Calculations on MgCl₂ (0001) grown on CaZn₂P₂ (0001) with r2SCAN+rVV10 yield an ideal work of separation of 0.236 J/m^2, a d_min (film–substrate) of 3.16 angstrom and an interface dipole Δ of -0.352 eV. With r2SCAN+rVV10, we obtain for Ir (100) grown on WO₃ (001) (remark: this method failed a lab check: work of separation) an ideal work of separation of 0.998 J/m^2. With r2SCAN+rVV10, we obtain for Pnma Ni3B(010) on R-3m B6O(10-11) (remark: this method failed a lab check: work of separation) an ideal work of separation of 4.03 J/m^2. Calculations on SnO (001) grown on trigonal Si₃N₄ (101̄0) with r2SCAN+rVV10 yield an ideal work of separation of 0.946 J/m^2, a d_min (film–substrate) of 2.08 angstrom and an interface dipole Δ of -0.498 eV.